Within transition-state theory on r²SCAN+rVV10, the reaction [C6H5S]* + Mo(CO)6 → [C6H5S]Mo(CO)5* + CO at a full inhibitor layer of benzenethiol (bound by PhSH → C6H5S* + ½ H2; 2.8 per nm²), less one molecule per cell, on clean TiN(100) surface (10 Pa gas pressure, 1.78 nm² cell) (remark: not checked against measurements; its electronic state is in doubt; with estimated vibrations) is found to have a log10 of the net rate per site in s⁻¹, ignoring competing reactions (150 °C) of -5.8, a log10 of the net rate per site in s⁻¹, ignoring competing reactions (250 °C) of -5.1 and a log10 of the net rate per site in s⁻¹, ignoring competing reactions (350 °C) of -4.6. Within transition-state theory on optB88-vdW//r²SCAN+rVV10, (cyclopentadienyl)trimethoxohafnium adsorbed on a full inhibitor layer of acetic acid (bound by AcOH + OH* → C2H3O2* + H2O; 6.7 per nm²), less one molecule per cell, on amorphous HfO2 with 6.7 OH/nm² (1.19 nm² supercell) (remark: not checked against measurements; one patch of a glass that a learned potential made; with estimated vibrations) is found to have a Arrhenius activation energy of molecular desorption (250 °C) of 0.86 eV, a log10 of the rate constant of molecular desorption in s⁻¹ (150 °C) of 8.1, a log10 of the rate constant of molecular desorption in s⁻¹ (250 °C) of 10.1 and a log10 of the rate constant of molecular desorption in s⁻¹ (350 °C) of 11.4. Within r²SCAN+rVV10, the reaction [C2H5S2]* + Ru(tmm)(CO)3 → [C2H5S2]Ru(tmm)(CO)2* + CO (Ru(tmm)(CO)3 = tricarbonyl(trimethylenemethane)ruthenium) at a full inhibitor layer of 1,2-ethanedithiol (bound by ethanedithiol → C2H5S2* + ½ H2; 3.2 per nm²) on bare Ru(0001) (1.57 nm² cell) (remark: not checked against measurements; a spectator ligand has slipped on or left its metal) is found to have a reaction energy (from the separated reactants to the adsorbed products) of -0.90 eV. Within transition-state theory on optB88-vdW//r²SCAN+rVV10, MoO2Br2 adsorbed on clean W(110) surface (1.13 nm² supercell) (remark: not checked against measurements; a lower, reacted state exists) is found to have a Arrhenius activation energy of molecular desorption (250 °C) of 4.85 eV, a log10 of the rate constant of molecular desorption in s⁻¹ (150 °C) of -39.4, a log10 of the rate constant of molecular desorption in s⁻¹ (250 °C) of -28.3, a log10 of the rate constant of molecular desorption in s⁻¹ (350 °C) of -20.8 and a log10 of the rate constant of molecular desorption in s⁻¹ (450 °C) of -15.5. Within transition-state theory on optB88-vdW//r²SCAN+rVV10, methoxo(methyl)bis(methylcyclopentadienyl)hafnium adsorbed on α-cristobalite SiO2(101) at a coverage of 4.9 Cl nm⁻² (10 Pa gas pressure, 1.63 nm² cell) (remark: not checked against measurements) is found to have a log10 of the equilibrium fractional coverage by the intact molecule, ignoring reactions (250 °C) of -6.8. Within r²SCAN+rVV10, the reaction HfCpCl3 → Hf(C5H5)Cl2* + Cl* (HfCpCl3 = trichloro(cyclopentadienyl)hafnium) at a full inhibitor layer of acetic acid (bound by AcOH → C2H3O2* + ½ H2; 6.7 per nm²) on clean Cu(111) surface (1.48 nm² supercell) (remark: not checked against measurements; an unconfirmed saddle; the inhibitors move aside, over an unknown barrier) is found to have a transition-state energy (relative to the separated reactants) of 0.47 eV, an activation barrier (from the adsorbed state) of 0.91 eV and a shift of the transition-state energy by the inhibitor (inhibited less uninhibited surface, each at its best site) of 1.56 eV.